compound & system & method & remark & quadrupole coupling C_Q of ¹⁷O [MHz] & field-gradient asymmetry η \\
\hline
a-InGaZnO4 cooled at a rate of 270 × 10¹² K/s & O atom (of a hydroxyl; neighbours Zn at 1.94 Å (which has 4 O), Ga at 2.13 Å (5 O), In at 2.39 Å (6 O); H at 0.991 Å; 0.99 Å from the defect) at interstitial H (charge -1; as a hydroxyl; nearest metals Zn at 2.1 Å, Ga at 2.3 Å, Ga at 2.5 Å, In at 2.9 Å and In at 3.2 Å) & r2SCAN & such values missed their lab check; a learned potential made the glass; metals trap two of the electrons, and in HSE06 such forms are almost never as stable as charge +1; includes a lasting rearrangement of the glass; the sign means little, as η is near 1 & 4.77 & 0.79 \\